PtPdGe4 (R-3m, No. 166) by N12 -> near-Fermi-level density of states (DOS, window half-width ≈ 0.4 eV) 0.403 states/eV per atom
CePdAl3(100) surface (I4mm, No. 107), film 4.3 angstroms in thickness by DFT (PBEsol) -> work function Φ 4.2 eV